Calculated properties

BaLaMn2S5 [P4/mmm] (+1.5% biaxial strain in the (001) plane) was studied in HSE06, where its net moment equals 1.00 μB/atom.

CuMoO4-III [P-1] (+1% biaxial strain in the (001) plane) was studied in r2SCAN, where its net moment equals 0.17 μB/atom.

CrAs [I41md] was studied in PBEsol, where its net moment equals 0.33 μB/atom. In the lab, CrAs (zincblende, F-43m) shows a saturation moment per atom of 1.5 μB (film, 300 K, epitaxial on GaAs(001), field in plane, SQUID magnetometry).

Within PBEsol, β-CrRbCl3 [C2/m] is found to have a net moment of 0.80 μB/atom.

GaPdIrFe [F-43m] was studied in HSE12s (remark: doubtful), where its net moment equals 1.10 μB/atom.

Within r2SCAN, V5Ge3 [P63/mcm] (remark: doubtful) is found to have a net moment of 0.29 μB/atom.

Within rMS-RPBEl, IrNi5 [P-62m] (+1.5% biaxial strain in the (0001) plane) is found to have a net moment of 0.72 μB/atom.

Al4NiCuRh6 [I4/mmm] (-2.4% (001) biaxial strain) was studied in PBEsol, where its net moment equals 0.11 μB/atom.

Within BEEF-vdW, Au5Mo [Cmmm] (remark: not the ground state) is found to have a net moment of 0.47 μB/atom.

Within PBEsol, VSn3S5Se3 [Cm] is found to have a net moment of 0.08 μB/atom.

NiPt6Fe [P4/mmm] (+1% (001) biaxial strain) was studied in WC, where its net moment equals 0.60 μB/atom.

Within r2SCAN, EuHCl [P4/nmm] (+0.5% uniaxial strain along [110]) is found to have a net moment of 2.33 μB/atom.

Within r2SCAN, Mn8C [Fm-3m] (remark: doubtful) is found to have a net moment of 0.91 μB/atom.

ordered VPtSe2.5Te1.5 [P3m1] (moments aligned ferromagnetically) was studied in HSE12s, where its net moment equals 0.29 μB/atom.

CrCa2O3I [P4/nmm] (same cell size and shape as Ca2CrO3Br) was studied in HSE06+D3(BJ), where its net moment equals 0.43 μB/atom.

Ni6PtPd3 [Cm] (Cm chemical order, 41% hetero-pairs) was studied in HISS, where its net moment equals 0.76 μB/atom.

Ni2FeAl [Fm-3m] was studied in PBEsol, where its net moment equals 0.82 μB/atom.

Within r²SCAN+rVV10, PdPtFe4 [F-43m] (+2% axial strain in the [001] direction) is found to have a net moment of 1.99 μB/atom.

CuK2C2O6 [Fdd2] (under 3 GPa pressure) was studied in r²SCAN+D3(BJ), where its net moment equals 0.09 μB/atom.

Within AM05, Al2NiCo3 [Cm] is found to have a net moment of 0.38 μB/atom.

Within LDA, Sc4CoCu3 [P4/mmm] (-3.6% biaxial strain in the (001) plane, other dimensions held) (remark: doubtful) is found to have a net moment of 0.00 μB/atom.

GaCoFeRu [P4/nmm] was studied in HSE03, where its net moment equals 1.26 μB/atom.

Cr2HgO4 [I41/amd] (-2% (100) biaxial strain) was studied in LDA, where its net moment equals 0.00 μB/atom.

GaNiLa2O6 [C2/m] (antiferromagnetic order between adjacent (010) planes) was studied in PBEsol, where its net moment equals 0.00 μB/atom.

Within LDA, PtNO2F6 [Cmmm] is found to have a net moment of 0.07 μB/atom.

Within AM05, MnNaCs2H6 [P-3m1] (+3% (0001) biaxial strain) is found to have a net moment of 0.20 μB/atom.

NiPdF6 [R-3] (↑↑↓↓ spin order) was studied in PBEsol, where its net moment equals 0.00 μB/atom. In experiments on NiPdF6 (LiSbF6 type, R-3), the saturation moment per atom is 0.177 μB (4.2 K, magnetization vs 1/H).

Within r2SCAN, layered CrLiO2 (-1.6% axial strain in the [0001] direction) (remark: not the ground state) is found to have a net moment of 0.75 μB/atom.

Pb2ErSbO6 [Fm-3m] was studied in mBEEF, where its net moment equals 0.30 μB/atom.

In4Cu4AgCo3 [P3m1] was studied in PBEsol, where its net moment equals 0.17 μB/atom.

Within PBEsol, VNaCs2I6 [P-3m1] (applied [1-100]–[0001] shear of +1.5%) is found to have a net moment of 0.20 μB/atom.

AuPd6Fe [P4/mmm] (same cell size and shape as FePd6Ni) was studied in TM, where its net moment equals 0.60 μB/atom.